Within PBEsol ΔSCF on r2SCAN+rVV10 geometries, a Si atom (in a molecule with no bond to the surface; bonded to 2 C and 2 Cl) of intact adsorbed SiMe2Cl2 on OH-terminated amorphous SiO2 (4.1 OH nm⁻²) (surface coverage 0.69 nm⁻²) (remark: its lab check passed, but had no case like this; one small patch, and a learned potential made the glass; the surface is metastable, as it has a lower form) is found to have a core-level Si 2p3/2 binding energy (from the vacuum level of the adsorbate-free surface, calibrated to one measured line) of 107.58 eV and a core-level Si 2p3/2 binding-energy shift (relative to the substrate's own line) of -1.00 eV. A surface Si atom (bonded to O, Si and Ge, and to O of the adsorbate; 1.3 Å below the adsorbate-free surface's top heavy atom) beside reacted N2O (split into N2 (with no bond to the surface) and O (on Si)) on Si0.5Ge0.5(100) with every Si–Ge dimer saturated by OH (on Si) and H (on Ge), adjacent dimers in a row oppositely oriented (surface coverage 0.82 nm⁻²) was studied in HSE06 ΔSCF on r2SCAN+rVV10 geometries (remark: one random arrangement of the alloy; other products may be lower), where its core-level Si 2p3/2 binding energy (from the vacuum level of the adsorbate-free surface, calibrated to one measured line) equals 105.34 eV and its core-level Si 2p3/2 binding-energy shift (relative to the substrate's own line) equals 1.60 eV. A surface Si atom (bonded to H and 2 Si, and to F of the adsorbate; 1.6 Å below the adsorbate-free surface's top heavy atom) beside reacted SF6 (split into F4S (with no bond to the surface) and 2 × F (on Si)) on Si(100)-(2×1) with every dimer capped by one NH2 and one H, the NH2 groups aligned on one side of the row (surface coverage 0.85 nm⁻²) was studied in PBEsol ΔSCF on r2SCAN+rVV10 geometries (remark: its lab check passed, but had no case like this; other products may be lower), where its core-level Si 2p3/2 binding energy (from the vacuum level of the adsorbate-free surface, calibrated to one measured line) equals 104.64 eV and its core-level Si 2p3/2 binding-energy shift (relative to the substrate's own line) equals 1.25 eV. A surface Si atom (bonded to 3 N, and to O of the adsorbate; 1.7 Å below the adsorbate-free surface's top heavy atom) beside reacted O2 (split into O (on Si) and H2NO (with NH2 from the slab, with no bond to the surface)) on β-Si3N4(10-10) with 4.5 NH2 and 4.5 NH per nm² (coverage 0.76 per nm²) was studied in HSE06 ΔSCF on r2SCAN+rVV10 geometries (remark: its lab check passed, but had no case like this; other products may be lower), where its core-level Si 2p3/2 binding energy (from the vacuum level of the adsorbate-free surface, calibrated to one measured line) equals 105.26 eV and its core-level Si 2p3/2 binding-energy shift (relative to the substrate's own line) equals -0.33 eV.